Simulation summary

Task: estimate the DFT-LDA result for a perovskite cell of 4 SrTiO$_3$ units with 1 of its titanium atoms replaced by hafnium ((110) thin film at an equibiaxial strain of 0%, P1 phase, pseudocubic coordinates with a ≤ b, single-domain response at fixed strain and 0 K) (remark: the same calculation in r2SCAN+rVV10 missed its lab check; for one orientation of the dopants; seems to include a switch that may be irreversible; the cell is polar, so this may be a frozen ferroelectric's response; omits the quantum motion that keeps real SrTiO3 non-polar).
Answer: out-of-plane dielectric constant between fields of ±1 MV/cm 208, P$_{ind}$ normal to the film (E = 1 MV/cm, stiffer sense) 8.81 μC/cm² and stored energy density at an out-of-plane field of 1 MV/cm in the stiffer direction 3.84 J/cm³

Q: What does DD-r2SCAN give for $\mathrm{Te_{O}}$ in m-hafnium(IV) oxide (O site surrounded by 3 Hf atoms averaging 2.08 Å away, m$_{tot}$(q = 0) = 0 μB, m$_{tot}$(q = -1) = 1 μB) (remark: the host also self-traps holes; such values missed their lab check)?
A: The 0 K emission peak width (FWHM) for capture of a VBM hole by the -1 charge state is 0.51 eV.

Q: What does r2SCAN+rVV10 on rescaled rev-vdW-DF2 geometries give for Ir(111) with one top-layer Ir atom replaced by Zn (remark: the same calculation in rev-vdW-DF2 missed its lab check on pure metals)?
A: The Zn_Ir defect formation energy with chemical potentials from solid Zn and solid Ir is -0.82 eV and the solute segregation energy (zero at the corresponding site 4.4 Å deep, negative where this site is more stable) is -0.88 eV.

Q: What does r2SCAN meta-GGA give for the ($\mathrm{Ga_{Zn}}$ + $\mathrm{V_{O}}$) complex in indium gallium zinc oxide in No. 10 (with an ordered cation distribution, O site with local environment 2 Ga + 2 Zn, mean neighbour distance 1.99 Å, net spin moment 1 μB when the charge is +2 and 0 μB when it is +1, in a metastable geometry when it is +2) (remark: one charge is never the lowest (negative U); the pair isn't bound at some charges; this method missed its lab check)?
A: The E(+1/+2) - E$_{VBM}$ is 0.69 eV and the E$_{CBM}$ - E(+1/+2) is 1.10 eV.

Task: estimate the HSE06-D3(BJ)//r2SCAN+rVV10 result for the reaction Ga* + 3 F* + CH4(g) → Ga vacancy + GaF2(CH3)(g) + HF(g) at a top Ga atom (originally bonded to 5 F) on a-GaF$_3$ (surface unit cell of 1.39 nm²) (remark: r2SCAN+rVV10 missed its lab check on which materials etch; one site of one small amorphous model).
Answer: overall reaction energy per removed atom 3.23 eV

Q: What does PBEsol on HSE06 geometries give for $\mathrm{C_{i}}$ in alpha-quartz silicon(IV) oxide in No. 154 (charge -1, spin 1/2, about C1 symmetry, nucleus: Si with 5 O at 1.64 to 1.84 Å, 3.01 Å from the atom with the most spin) (remark: the isotropic part lacks core polarization)?
A: The ²⁹Si isotropic hyperfine coupling constant is -41.0 MHz and the ²⁹Si anisotropic HFCC A$_{aniso}$ (A∥ = A$_{iso}$ + 2A_aniso) is -3.42 MHz.

Q: What does r2SCAN meta-GGA give for an added Cu atom in a-HfAl$_2$O$_5$ (in the -1 charge state, mean over the most stable site of each cell) (remark: a learned potential made the glass)?
A: The Bader charge of Cu is -0.35 e and the total magnetization is 0 Bohr magnetons.

Task: estimate the CCSD(T)//ωB97X-D3(BJ) result for the gas-phase dissociative electron attachment e⁻ + InMe2(GeH3) → InMe(GeH3)⁻ + CH3 (remark: not checked against measurements).
Answer: thermochemical threshold at 0 K 0.84 eV

Task: estimate the ωB97M-V/C-PCM//B3LYP-D4 with no outer waters and a literature proton hydration energy result for the aqueous acid–base equilibrium [TaO(OH)$_3$(H$_2$O)$_2$] ⇌ H⁺ + [TaO(OH)$_4$(H$_2$O)]⁻ (remark: the same calculation in ωB97M-V/SMD missed its lab check).
Answer: dissociation constant (pKa, 25 °C) 3.9

Task: estimate the rev-vdW-DF2 result for the reaction 8/3 MoSi2(s) + Mo(C6H6)2(g) → 11/3 MoC(s) + 16/3 SiC(s) + 3 CH4(g) (remark: this method missed its lab check, putting depositions too far uphill).
Answer: reaction energy (electronic) -5.95 eV, free energy of reaction, ΔG$_r$, at 200 °C and a partial pressure of 1 bar for each gas -7.26 eV, free energy of reaction, ΔG$_r$, at 300 °C and a partial pressure of 1 bar for each gas -7.45 eV and free energy of reaction, ΔG$_r$, at 400 °C and a partial pressure of 1 bar for each gas -7.65 eV

Task: estimate the ωB97X-D3(BJ) result for gaseous NiCl2(NCMe) (name: (acetonitrile)dichloronickel).
Answer: distance from central Ni to ligand Cl 2.132 angstrom, r(Ni-N) 1.999 angstrom, Cl–Ni–Cl angle 155 deg and Cl-Ni-N bond angle 102 deg

Task: estimate the GGA-PBEsol result for a vacant Si site on the Si-terminated (10$\bar{1}$1) facet of VSi$_2$ in the C40 structure (surface reconstructed within the as-cleaved cell, lowest-energy structure found) (remark: the same calculation in r2SCAN missed its lab check on pure metals' adatoms; uses lower magnetic states in which it wasn't relaxed; this form of the face wouldn't be stable in equilibrium; the path runs obliquely to this direction).
Answer: migration energy E$_m$ for motion along [010] 1.31 eV, Q$_∥$ (E$_f$ + E$_m$) for diffusion parallel to [010], stoichiometric crystal at 300 °C 1.65 eV, E$_m$ (⊥ [010]) 1.31 eV and diffusion activation energy Q = E$_f$ + E$_m$ across [010], stoichiometric crystal at 300 °C 1.65 eV